DFT results

According to r²SCAN, the (11-2) surface of Cu2MgSiTeSe3 (Cm) has a specific surface energy of 0.44 J m-2.